Calculated properties

cubic iridium in Fm-3m, No. 225, O_Ir–S_Ir defect pair, with both O and S off-center,, 108-site cell, pair separation 2.82 Å (lattice sites 2.72 Å apart), no host neighbours in common, CN(O–Ir) = 3, CN(S–Ir) = 4
functional: DFT-r2SCAN
shortest sulfur-iridium distance: 2.37 Å
off-centre shift of sulfur relative to its lattice site: 0.95 Å